{"formula": "amorphous InGaZnO4 cooled from the melt at 270 K/ps", "case": "O atom (bonded to 2 In and 2 Ga; 3.27 Å from the defect) at an O vacancy holding two H (charge 0; as two H on metals; the missing O was bonded to 2 Ga and 1 Zn; nearest metals Zn at 1.8 Å, Ga at 2.0 Å, Ga at 2.2 Å, In at 3.6 Å and Zn at 3.7 Å)", "xc": "r2SCAN", "remark": "such values missed their lab check; a learned potential made the glass; includes a lasting rearrangement of the glass", "¹⁷O quadrupole coupling C_Q (eQV_zz/h) [MHz]": 1.43, "ηQ": 0.64}
{"formula": "non-crystalline In–Ga–Zn oxide with [In]:[Ga]:[Zn] = 3:1:1", "case": "O atom (bonded to 3 In; 1.73 Å from the defect) at interstitial H (charge +1; as a hydroxyl; nearest metals Zn at 2.4 Å, In at 2.6 Å, Ga at 2.7 Å, In at 3.1 Å and In at 3.1 Å)", "xc": "LAK on r2SCAN geometries", "remark": "such values missed their lab check; a learned potential made the glass; the sign means little, as η is near 1", "¹⁷O quadrupole coupling C_Q (eQV_zz/h) [MHz]": 2.54}
{"formula": "non-crystalline In–Ga–Zn oxide with [In]:[Ga]:[Zn] = 3:1:2", "case": "O atom (bonded to 3 In and 1 Ga; 2.75 Å from the defect) at an O vacancy holding two H (charge 0; as two H on metals; the missing O was bonded to 2 In, 1 Ga and 1 Zn; nearest metals In at 2.1 Å, In at 2.1 Å, Ga at 2.3 Å, Zn at 2.8 Å and Ga at 3.3 Å)", "xc": "r2SCAN", "remark": "such values missed their lab check; a learned potential made the glass; includes a lasting rearrangement of the glass", "¹⁷O quadrupole coupling C_Q (eQV_zz/h) [MHz]": -3.05, "ηQ": 0.32}
{"formula": "amorphous In-Ga-Zn oxide (In:Ga:Zn = 2:2:1)", "case": "O atom (of a hydroxyl; neighbours Ga at 1.87 Å (which has 4 O), Ga at 2.05 Å (5 O); H at 0.997 Å; 1.0 Å from the defect) at interstitial H (charge +1; as a hydroxyl; nearest metals Ga at 2.2 Å, Ga at 2.5 Å, Ga at 2.7 Å, In at 2.8 Å and Ga at 3.3 Å)", "xc": "r2SCAN", "remark": "such values missed their lab check; a learned potential made the glass; the sign means little, as η is near 1", "¹⁷O quadrupole coupling C_Q (eQV_zz/h) [MHz]": 4.85, "ηQ": 0.87}
{"formula": "amorphous In-Ga-Zn oxide (In:Ga:Zn = 2:1:1)", "case": "O atom (bonded to 3 In and 1 Ga; 2.52 Å from the defect) at an O vacancy (charge +2; the missing O was bonded to 3 In and 1 Zn; nearest metals In at 2.2 Å, In at 2.2 Å, In at 2.4 Å, Zn at 2.9 Å and In at 3.6 Å)", "xc": "LAK on r2SCAN geometries", "remark": "such values missed their lab check; a learned potential made the glass; includes a lasting rearrangement of the glass", "¹⁷O quadrupole coupling C_Q (eQV_zz/h) [MHz]": -2.52}
{"formula": "amorphous In-Ga mixed oxide with a molar In-to-Ga ratio of 1:1", "case": "O atom (bonded to 2 In and 1 Ga at 1.86 to 2.24 Å), defect-free, quenched sample 3", "xc": "LAK on r2SCAN geometries", "remark": "such values missed their lab check; a learned potential made the glass", "¹⁷O quadrupole coupling C_Q (eQV_zz/h) [MHz]": 5.29}
{"formula": "amorphous In-Ga-Zn oxide (In:Ga:Zn = 5:1:6)", "case": "O atom (bonded to 1 In and 2 Zn; 3.16 Å from the defect) at interstitial H (charge -1; as a hydroxyl; nearest metals Zn at 2.5 Å, In at 2.6 Å, In at 2.6 Å, Ga at 2.7 Å and Zn at 2.9 Å)", "xc": "LAK on r2SCAN geometries", "remark": "such values missed their lab check; a learned potential made the glass; it may ionize in a larger cell; metals trap two of the electrons, and in HSE06 such forms are almost never as stable as charge +1", "¹⁷O quadrupole coupling C_Q (eQV_zz/h) [MHz]": 4.93}
{"formula": "non-crystalline In–Ga–Zn oxide with [In]:[Ga]:[Zn] = 1:1:2", "case": "O atom (bonded to 1 In, 1 Ga and 2 Zn; 3.98 Å from the defect) at interstitial H (charge +1; as a hydroxyl; nearest metals Zn at 2.4 Å, Zn at 2.6 Å, Zn at 2.9 Å, In at 2.9 Å and In at 3.4 Å)", "xc": "HSE06 on r2SCAN geometries", "remark": "such values missed their lab check; a learned potential made the glass; the sign means little, as η is near 1", "¹⁷O quadrupole coupling C_Q (eQV_zz/h) [MHz]": 3.78}
{"formula": "non-crystalline In–Ga–Zn oxide with [In]:[Ga]:[Zn] = 2:1:2", "case": "O atom (bonded to 2 In and 2 Zn; 3.51 Å from the defect) at an O vacancy holding one H (charge +1; as H on metal; the missing O was bonded to 2 In and 2 Zn; nearest metals Zn at 1.8 Å, Zn at 1.9 Å, In at 2.2 Å, In at 2.6 Å and Ga at 3.4 Å)", "xc": "LAK on r2SCAN geometries", "remark": "such values missed their lab check; a learned potential made the glass", "¹⁷O quadrupole coupling C_Q (eQV_zz/h) [MHz]": -1.03}
{"formula": "non-crystalline In–Ga–Zn oxide with [In]:[Ga]:[Zn] = 1:3:2", "case": "O atom (bonded to 2 Ga and 1 Zn; 3.97 Å from the defect) at interstitial H (charge -1; as H on metal; nearest metals Zn at 1.7 Å, Zn at 1.7 Å, Ga at 2.8 Å, Ga at 3.0 Å and Ga at 3.4 Å)", "xc": "r2SCAN", "remark": "such values missed their lab check; a learned potential made the glass; usually not the lowest form at this charge", "¹⁷O quadrupole coupling C_Q (eQV_zz/h) [MHz]": 5.15, "ηQ": 0.42}
{"formula": "amorphous Ga2O3 (a-Ga2O3)", "case": "O atom (bonded to 3 Ga at 1.82 to 1.98 Å) (the higher in coupling of 2 such), defect-free, quenched sample 4", "xc": "HSE06 on r2SCAN geometries", "remark": "such values missed their lab check; a learned potential made the glass", "¹⁷O quadrupole coupling C_Q (eQV_zz/h) [MHz]": 5.69}
{"formula": "amorphous In-Zn mixed oxide with a molar In-to-Zn ratio of 5:1", "case": "O atom (bonded to 3 In and 1 Zn; 2.82 Å from the defect) at an O vacancy holding one H (charge +1; as H on metal; the missing O was bonded to 3 In; nearest metals In at 2.1 Å, In at 2.3 Å, In at 2.5 Å, In at 3.1 Å and In at 3.2 Å)", "xc": "LAK on r2SCAN geometries", "remark": "such values missed their lab check; a learned potential made the glass; the sign means little, as η is near 1", "¹⁷O quadrupole coupling C_Q (eQV_zz/h) [MHz]": 2.17}